We ran DFT (r2SCAN) on Sr2GaSbO6 (P21/c) and found that its electron mass (along b) is 0.29 m_e, its electron mass (at 6° from the normal to the ab plane) is 0.33 m_e and its electron mass (at 6° from a) is 0.34 m_e. We ran r2SCAN+U on BaV(SO₄)₂ (R-3) and found that its electron mass (in the ab plane) is 11 m_e and its electron mass (along c) is 10 m_e.